First-principles data

Crystal, Symmetry, Case, Method, Largest principal self-force constant with all other atoms frozen [eV/Å²], Self-force constant along the middle principal axis with the rest of the lattice frozen [eV/Å²], Minimum principal value of the onsite force-constant tensor Φii (all other atoms clamped) [eV/Å²]
hexagonal La2O3, P-3m1, "N on O's site next to a vacancy of La, charge +2, at a 4-fold site of O, C1 symmetry, atom: the defect's N, with 2 O and 1 La as neighbours", r²SCAN, 55.2, 47.2, 1.66
zircon (ZrSiO₄), -, "substitutional N impurity at the O site paired with a substitutional Al impurity at the Si site, charge +3, C1 symmetry, atom: the defect's N, with 1 O as neighbours", r²SCAN, 92.2, 3.47, 2.17